{"formula": "gaseous MoOCl4", "case": "p = 10 Pa, p(N2) = 100 Pa", "xc": "r2SCAN-D4//PBE0-D3(BJ)", "remark": "not checked against measurements", "lg of the equilibrium fraction of formula units occurring as monomers at 100 °C": 0.0, "lg of the equilibrium fraction of formula units occurring as monomers at 200 °C": 0.0, "lg of the equilibrium fraction of formula units occurring as monomers at 300 °C": 0.0, "lg of the equilibrium fraction of formula units occurring as monomers at 400 °C": 0.0}